Simulation summary

We ran HSE06 on a neutral vacant Ge site (Vac$_\text{Ge}$) in SnHg$_2$GeAs$_4$ (space group I-4) (32-atom cell) and found that its computed gap between filled and empty levels is 0.050 eV.
When Mo at the Tc position (Mo$_\text{Tc}$) in TcCa$_2$LiH$_6$ (space group Fm-3m) (1 in 4) is calculated with r2SCAN, the lattice constant a is 7.335 Å, the mean distance from the doped site to its 6 nearest neighbours is 1.837 Å and the change in volume per atom is 1.482 %.
When the (010) surface of Pt3S2Se2Te2 (space group Cm) (7.7 Å film) is calculated with SG4, the density of states within about 0.2 eV of the Fermi level is 0.408 states/eV per atom.
When Cd at the In position (Cd$_\text{In}$) in InAgMg$_2$Te$_4$ (space group I-42m) (1 in 5) is calculated with AM05 (remark: doubtful: it includes the strain energy of another functional's geometry), the substitution energy is 0.7 eV.
We ran PBEsol on Au$_2$PtY(100) surface (space group I4/mmm) (8.1 Å film) and found that its work function is 4.3 eV.
We ran r2SCAN on neutral antisite Sr on the Ba sublattice (Sr$_\text{Ba}$) in ordered Ba$_{0.5}$Sr$_{0.125}$Ca$_{0.375}$ (space group P4/mmm) (32-atom cell) and found that its density of states within about 0.4 eV of the Fermi level is 1.521 states/eV per atom.
We ran r2SCAN on K substituting for Na in Na2LiAu3 (space group P63/mmc) (1 in 12) and found that its substitution energy is 0.5 eV.
When Cd at the In position (Cd$_\text{In}$) in GaInAgLa (space group F-43m) (12.5% Cd) is calculated with r2SCAN, the computed gap between filled and empty levels is 0.000 eV.
We ran HSE06+D3(BJ) on La substituting for V in 1T-VSe2 (space group P-3m1) (1 in 9) (remark: doubtful: this method may have relaxed the cell to another structure than the given one) and found that its substitution energy is -1.5 eV.
We ran PBEsol on Ni$_2$CoFe (space group P-3m1) and found that its volume is 11 Å³/atom.
We ran MACE-MPA-0+D3(BJ) (machine-learned potential) on a neutral vacant Ni site (Vac$_\text{Ni}$) in InNiZrLi (space group F-43m) (32-atom cell, from the pure elements) and found that its formation energy is 2.2 eV.
We ran SG4 on Sn$_3$AlZr$_5$ (space group P6$_3$/mcm) and found that its density of states within about 0.4 eV of the Fermi level is 0.648 states/eV per atom.
We ran AM05 on SnZnAsSb (space group Cc) and found that its volume is 29 Å³/atom.
We ran r2SCAN on a neutral As vacancy in HfRhAs (space group Pnma) (24-atom cell) and found that its density of states within about 0.4 eV of the Fermi level is 0.369 states/eV per atom.
We ran HSE06 on a neutral H interstitial defect (H$_\text{i}$) in ZrMgSi$_2$O$_7$ (space group C2) (33-atom cell) and found that its computed widest gap near the Fermi level is 4.811 eV, its computed gap between filled and empty levels is 1.591 eV, its net spin moment of the cell is 1 μB and its largest spin moment on one atom is 0.690 μB.
We ran PBEsol on Ga$_3$AlBa$_2$O$_8$ (space group P3) (remark: doubtful) and found that its hole mass (harmonic mean over directions) is 2.333 m_e.